DFT results

formula & case & method & remark & intensity-weighted harmonic frequency ΣI_iω_i/ΣI_i [1/cm] \\
\hline
SiO2(101) (α-cristobalite, 4.9 single silanols/nm²) & band of the umbrella of CH3 bonded to Al (2 modes per cell) at the reacting site after the step O-SiMe3* + AlMe3 → O-AlMe2* + SiMe4 (earlier: SiMe3(NMe2) binds at O-H and loses NMe2 as HNMe2), 1.6 nm² cell & rev-vdW-DF2 & such values missed their lab check in r2SCAN+rVV10; the product may have lower forms & 1184 \\